Calculated properties

Q: What does r²SCAN give for a Ga atom (bonded to 5 O and 1 H; to 5 O without the defect; 1.90 Å from the defect) at an O vacancy holding one H (charge -1; as H on metal; the missing O was bonded to 1 In, 1 Ga and 1 Zn; nearest metals In at 1.6 Å, Ga at 1.7 Å, Zn at 2.5 Å, Zn at 2.7 Å and Ga at 3.7 Å) in amorphous form of InGaZnO4 (remark: not checked against measurements; a learned potential made the glass; metals trap two of the electrons, and in HSE06 such forms are almost never as stable as charge +1; without the cell's charged background, about 0.2 eV higher per unit of positive charge; with the core hole its sign may differ)?
A: The initial-state ΔBE(Ga 1s) vs. the Ga mean in the defect-free film is 0.17 eV and the initial-state contribution to the Ga 1s binding energy shift, referenced to the same atom with no defect present is -0.31 eV.

Q: What does r²SCAN give for a Ga atom (bonded to 5 O; 3.44 Å from the defect) at an O vacancy (charge 0; the missing O was bonded to 3 Ga; nearest metals Ga at 1.5 Å, Ga at 1.6 Å, Ga at 2.2 Å, Ga at 3.4 Å and Ga at 3.5 Å) in amorphous form of Ga2O3 (remark: not checked against measurements; a learned potential made the glass; with the core hole its sign may differ)?
A: The initial-state ΔBE(Ga 1s) vs. the Ga mean in the defect-free film is 0.23 eV and the initial-state contribution to the Ga 1s binding energy shift, referenced to the same atom with no defect present is -0.18 eV.